DFT results

Q: What does r²SCAN+rVV10 give for the reaction CH3* → CH3(g) (desorption of a radical) at a surface N atom on (000-1) surface of InN, hydrogen-terminated away from the reaction site (3/4 ML H, with an H-terminated N neighbour, 1.30 nm² supercell)?
A: The length of the N-C bond before it breaks is 1.49 Å.